orthorhombic Nb₂Fe (Pmmm); DFT (r2SCAN); formation enthalpy 0.1 eV atom⁻¹
AgAu4Zn4Ga (P4/m); r2SCAN+rVV10; formation enthalpy -0.2 eV atom⁻¹
monoclinic TiWN₃ (Cm); DFT (r2SCAN); formation enthalpy -1.0 eV atom⁻¹
triclinic MgWMo₂Se₆ (P1); r2SCAN+rVV10; formation enthalpy -0.7 eV atom⁻¹
V3W5Cu2 (Pbcm); DFT (r2SCAN); formation enthalpy -0.1 eV atom⁻¹
monoclinic GeTeSe (P2₁/m); vdW-DF-cx; formation enthalpy -0.1 eV atom⁻¹
monoclinic ordered CuSe₀.₂S₀.₈ (C2/m); r2SCAN+rVV10; formation enthalpy -0.3 eV atom⁻¹
CaRuSiO5 (C2/c); DFT (r2SCAN); formation enthalpy -2.5 eV atom⁻¹
maldonite (Au₂Bi); DFT (r2SCAN); formation enthalpy 0.0 eV atom⁻¹
tetragonal TlPm₄Se₃ (I4/mmm); r2SCAN+rVV10; formation enthalpy -1.8 eV atom⁻¹
CsAu (I41md); DFT (r2SCAN); formation enthalpy -0.3 eV atom⁻¹
triclinic Sr₂VO₄F (P1̄); r2SCAN+rVV10; formation enthalpy -3.4 eV atom⁻¹
Cu3CdSbS5 (Pnma); r2SCAN+rVV10; formation enthalpy -0.4 eV atom⁻¹
LiCuO2 (Fd-3m); r2SCAN+U; formation enthalpy -1.2 eV atom⁻¹
hexagonal BaTa₃Zn₅ (P6mm); DFT (r2SCAN); formation enthalpy 0.0 eV atom⁻¹
monoclinic Sc₂WN₄ (P2/c); DFT (r2SCAN); formation enthalpy -1.3 eV atom⁻¹
tetragonal TiMoAl₆ (P4/mmm); DFT (r2SCAN); formation enthalpy -0.4 eV atom⁻¹
monoclinic IrO(NO₃)₂ (C2/c); r2SCAN+rVV10; formation enthalpy -0.4 eV atom⁻¹
orthorhombic MgTaN₂ (Pmma), ISPIN = 1; DFT (r2SCAN); formation enthalpy -1.3 eV atom⁻¹
cubic BeB₃N₄ (P4̄3m); DFT (r2SCAN); formation enthalpy -1.0 eV atom⁻¹
monoclinic In₂SiO₅ (P2₁/c); DFT (r2SCAN); formation enthalpy -2.2 eV atom⁻¹
orthorhombic Ca₂RhSi (Pmc2₁); DFT (r2SCAN); formation enthalpy -0.7 eV atom⁻¹
Ra2Sb2Te3 (R-3m); rev-vdW-DF2; formation enthalpy -0.9 eV atom⁻¹
AlTaWO7 (P21/c); r2SCAN+rVV10; formation enthalpy -2.9 eV atom⁻¹
hexagonal SrYO(BO₃) (P6̄2m); DFT (r2SCAN); formation enthalpy -3.3 eV atom⁻¹
orthorhombic LiBa₄GaSb₄ (Pban); r2SCAN+rVV10; formation enthalpy -1.1 eV atom⁻¹
orthorhombic VCu (Cmmm); DFT (r2SCAN); formation enthalpy 0.0 eV atom⁻¹
CrRuO5 (Imm2); r2SCAN+rVV10; formation enthalpy -1.3 eV atom⁻¹
monoclinic GeV₂O₇ (P2₁/c); r2SCAN+rVV10; formation enthalpy -2.3 eV atom⁻¹
rhombohedral Hf₅C₂ (R3̄m); DFT (r2SCAN); formation enthalpy -0.6 eV atom⁻¹
tetragonal YFe₈Co₄ (I4/mmm); DFT (r2SCAN); formation enthalpy -0.1 eV atom⁻¹
orthorhombic CaAlO₂ (Imma); DFT (r2SCAN); formation enthalpy -2.8 eV atom⁻¹